With r2SCAN, we obtain for tetragonal PaIrAl5 (space group P4/mmm, #123) an Im ε_inter at ħω = 3 eV of 11 and an Im ε_inter at ħω = 5 eV of 11. Calculations on tetragonal Sc3As2Te (space group I4/mmm, #139) with r2SCAN yield an Im ε_inter at ħω = 0.5 eV of 3.0, an Im ε_inter at ħω = 0.75 eV of 2.0, an Im ε_inter at ħω = 1 eV of 3.1, an Im ε_inter at ħω = 1.25 eV of 6.0, an Im ε_inter at ħω = 1.5 eV of 7.3 and an Im ε_inter at ħω = 2 eV of 8.7. Calculations on tetragonal La3MgAg2 (space group P4/mmm, #123) with r2SCAN yield an Im ε_inter at ħω = 3 eV of 8.5 and an Im ε_inter at ħω = 5 eV of 3.9. With r2SCAN, we obtain for tetragonal Au7GaBi2 (space group P-4m2, #115) an Im ε_inter at ħω = 0.5 eV of 132, an Im ε_inter at ħω = 0.75 eV of 85, an Im ε_inter at ħω = 1 eV of 65, an Im ε_inter at ħω = 1.25 eV of 45, an Im ε_inter at ħω = 1.5 eV of 33 and an Im ε_inter at ħω = 2 eV of 19. With r2SCAN, we obtain for tetragonal Ca2YInO (space group P4/mmm, #123) an Im ε_inter at ħω = 3 eV of 8.0 and an Im ε_inter at ħω = 5 eV of 5.6. Calculations on tetragonal TaW4 (space group I4/m, #87) with r2SCAN yield an Im ε_inter at ħω = 0.5 eV of 31, an Im ε_inter at ħω = 0.75 eV of 27, an Im ε_inter at ħω = 1 eV of 34, an Im ε_inter at ħω = 1.25 eV of 31, an Im ε_inter at ħω = 1.5 eV of 28 and an Im ε_inter at ħω = 2 eV of 23. With r2SCAN, we obtain for Ca2Rh3Al (space group R-3m) an Im ε_inter at ħω = 3 eV of 9.4 and an Im ε_inter at ħω = 5 eV of 6.7. Calculations on V4GeSiC2 (space group P-6m2) with r2SCAN yield an Im ε_inter at ħω = 3 eV of 14 and an Im ε_inter at ħω = 5 eV of 16. Calculations on tetragonal Ba5O4 (space group I4/m, #87) with r2SCAN+rVV10 yield an Im ε_inter at ħω = 0.5 eV of 2.8, an Im ε_inter at ħω = 0.75 eV of 1.3, an Im ε_inter at ħω = 1 eV of 1.2, an Im ε_inter at ħω = 1.25 eV of 1.0, an Im ε_inter at ħω = 1.5 eV of 0.70 and an Im ε_inter at ħω = 2 eV of 0.72. With r2SCAN, we obtain for tetragonal Sc2VAuN (space group P4/mmm, #123) an Im ε_inter at ħω = 3 eV of 9.1 and an Im ε_inter at ħω = 5 eV of 8.2. Calculations on tetragonal HfTi2Si2 (space group P4/mbm, #127) with r2SCAN yield an Im ε_inter at ħω = 0.5 eV of 42, an Im ε_inter at ħω = 0.75 eV of 35, an Im ε_inter at ħω = 1 eV of 25, an Im ε_inter at ħω = 1.25 eV of 23, an Im ε_inter at ħω = 1.5 eV of 21 and an Im ε_inter at ħω = 2 eV of 19. Calculations on rhombohedral HfTa2Nb2 (space group R-3m, #166) with r2SCAN yield an Im ε_inter at ħω = 0.5 eV of 165, an Im ε_inter at ħω = 0.75 eV of 69, an Im ε_inter at ħω = 1 eV of 38, an Im ε_inter at ħω = 1.25 eV of 23, an Im ε_inter at ħω = 1.5 eV of 15 and an Im ε_inter at ħω = 2 eV of 9.0. With r2SCAN, we obtain for Ta2Co2Rh (space group P4/mbm) an Im ε_inter at ħω = 3 eV of 26 and an Im ε_inter at ħω = 5 eV of 14. Calculations on ZrAu2Al2 (space group P4/nmm) with r2SCAN yield an Im ε_inter at ħω = 0.5 eV of 51, an Im ε_inter at ħω = 0.75 eV of 40, an Im ε_inter at ħω = 1 eV of 26, an Im ε_inter at ħω = 1.25 eV of 17, an Im ε_inter at ħω = 1.5 eV of 18 and an Im ε_inter at ħω = 2 eV of 16. Calculations on trigonal Ti2FeCo3 (space group P-3m1, #164) with r2SCAN yield an Im ε_inter at ħω = 3 eV of 27 and an Im ε_inter at ħω = 5 eV of 8.1. With r2SCAN, we obtain for monoclinic Au3In2Sn2 (space group C2/m, #12) an Im ε_inter at ħω = 3 eV of 8.8 and an Im ε_inter at ħω = 5 eV of 3.8. With r2SCAN+rVV10, we obtain for Sr2SnGeN (space group P21/m) an Im ε_inter at ħω = 3 eV of 10 and an Im ε_inter at ħω = 5 eV of 7.9. Calculations on hexagonal Zr6InBi2 (space group P-62m, #189) with r2SCAN yield an Im ε_inter at ħω = 0.5 eV of 39, an Im ε_inter at ħω = 0.75 eV of 34, an Im ε_inter at ħω = 1 eV of 33, an Im ε_inter at ħω = 1.25 eV of 33, an Im ε_inter at ħω = 1.5 eV of 32 and an Im ε_inter at ħω = 2 eV of 17. With r2SCAN, we obtain for trigonal CsRbAlF6 (space group P3m1, #156) an Im ε_inter at ħω = 3 eV of 0.00 and an Im ε_inter at ħω = 5 eV of 0.00. Calculations on Ta2PdS6 (space group C2/m) with r2SCAN+rVV10 yield an Im ε_inter at ħω = 3 eV of 8.9 and an Im ε_inter at ħω = 5 eV of 9.9. With r2SCAN, we obtain for Sc2HfPt2 (space group P4/mbm) an Im ε_inter at ħω = 3 eV of 10 and an Im ε_inter at ħω = 5 eV of 8.3. Calculations on tetragonal Y3AgAl2 (space group P4/mmm, #123) with r2SCAN yield an Im ε_inter at ħω = 3 eV of 14 and an Im ε_inter at ħω = 5 eV of 4.7. Calculations on MgRh2B (space group Pmma) with r2SCAN yield an Im ε_inter at ħω = 3 eV of 11 and an Im ε_inter at ħω = 5 eV of 6.9. With r2SCAN, we obtain for cubic W3Ni2N (space group P4_132, #213) an Im ε_inter at ħω = 0.5 eV of 92, an Im ε_inter at ħω = 0.75 eV of 54, an Im ε_inter at ħω = 1 eV of 50, an Im ε_inter at ħω = 1.25 eV of 42, an Im ε_inter at ħω = 1.5 eV of 39 and an Im ε_inter at ħω = 2 eV of 34. With r2SCAN, we obtain for monoclinic Mg8Rh2Ga (space group C2/m, #12) an Im ε_inter at ħω = 0.5 eV of 69, an Im ε_inter at ħω = 0.75 eV of 53, an Im ε_inter at ħω = 1 eV of 41, an Im ε_inter at ħω = 1.25 eV of 39, an Im ε_inter at ħω = 1.5 eV of 36 and an Im ε_inter at ħω = 2 eV of 25. Calculations on orthorhombic Mg8Ag2Sn (space group Imm2, #44) with r2SCAN yield an Im ε_inter at ħω = 3 eV of 7.8 and an Im ε_inter at ħω = 5 eV of 1.6. Calculations on Ag2Sn (space group C2/m) with r2SCAN yield an Im ε_inter at ħω = 3 eV of 7.8 and an Im ε_inter at ħω = 5 eV of 4.2. With r2SCAN, we obtain for monoclinic ScNiPd (space group C2/m, #12) an Im ε_inter at ħω = 3 eV of 14 and an Im ε_inter at ħω = 5 eV of 8.0. Calculations on orthorhombic Ni5Cu (space group Cmmm, #65) with r2SCAN yield an Im ε_inter at ħω = 3 eV of 10 and an Im ε_inter at ħω = 5 eV of 3.9. Calculations on orthorhombic La3PtCu3 (space group Imm2, #44) with r2SCAN yield an Im ε_inter at ħω = 3 eV of 10 and an Im ε_inter at ħω = 5 eV of 5.5. Calculations on tetragonal WRh9Ga2 (space group P4/mmm, #123) with r2SCAN yield an Im ε_inter at ħω = 0.5 eV of 100, an Im ε_inter at ħω = 0.75 eV of 58, an Im ε_inter at ħω = 1 eV of 56, an Im ε_inter at ħω = 1.25 eV of 49, an Im ε_inter at ħω = 1.5 eV of 45 and an Im ε_inter at ħω = 2 eV of 36. With r2SCAN, we obtain for tetragonal Pd6AlBi (space group P4/mmm, #123) an Im ε_inter at ħω = 0.5 eV of 42, an Im ε_inter at ħω = 0.75 eV of 42, an Im ε_inter at ħω = 1 eV of 43, an Im ε_inter at ħω = 1.25 eV of 51, an Im ε_inter at ħω = 1.5 eV of 42 and an Im ε_inter at ħω = 2 eV of 38.